Computed values

When the gas-phase reaction AuMe3(vtms) → AuMe3 + SiMe3(vinyl) (vtms: vinyltrimethylsilane) is calculated with a collision-limit estimate on r²SCAN-D4//PBE0-D3(BJ) (remark: not checked against measurements), the log10(k∞,max/s⁻¹) at 200 °C is 10.5 and the log10(k∞,max/s⁻¹) at 300 °C is 12.1.
When P replacing In in hexagonal indium(III) nitride (defect charge +2, conc. 1E20 cm-3, w/o free-carrier scattering, directional avg.) is calculated with PBEsol (partly with r²SCAN force constants) + T-matrix and Boltzmann transport (remark: the same calculation in r2SCAN missed its lab check on dopants that give free carriers; the defect's scattering is probably a little low; the host's gap nearly or wholly closes in this functional), the lattice contribution to the thermal conductivity at 200 K is 78.8 W/m-K, the lattice contribution to the thermal conductivity at 400 K is 41.5 W/m-K and the lattice contribution to the thermal conductivity at 600 K is 28.9 W/m-K.
We ran transition-state theory on HSE06-D3(BJ)//r²SCAN+rVV10 on the reaction [C2F3O2]* + Mo(CO)6 → [C2F3O2]Mo(CO)5* + CO at a full inhibitor layer of CF3COOH (bound by CF3COOH + NH2* → C2O2F3* + NH3; 3.4 per nm²), less one molecule per cell, on amorphous Si₃N₄ with surface densities of 4.3 NH₂ and 4.3 NH per nm² (1.16 nm² surface unit cell, gas-phase pressure of 10 Pa) (remark: not checked against measurements; its edge-sharing tetrahedra may be unusually reactive; one patch of a glass that a learned potential made; the slab has a lower form; with estimated vibrations) and found that its Arrhenius activation energy of the reaction from the adsorbed state at 250 °C is 1.52 eV, its log10 of the first-order rate constant for reaction of the adsorbed species, in s⁻¹, at 250 °C is -1.8, its decadic logarithm of the reverse reaction rate constant, k in s⁻¹, at 250 °C is 7.9 and its log10 of the reaction probability at 250 °C is -12.9.
We ran RPBE//r²SCAN+rVV10 on the reaction O-H* + O-AlMeCl* → (O)2AlCl* + CH4 (later ligand exchange; following O-H* + AlMe2Cl → O-AlMeCl* + CH4; the grafted Al is bonded to one O and two OH of the surface) on α-phase Al₂O₃(0001) surface after hydroxylation, with an areal density of bridging OH of 15.3 nm⁻² (A = 1.37 nm² per surface cell) (remark: not checked against measurements) and found that its energy of reaction to the separated products is -1.70 eV, its pre-desorption reaction energy (to adsorbed products) is -1.64 eV and its desorption energy E_des (gaseous product) is -0.07 eV.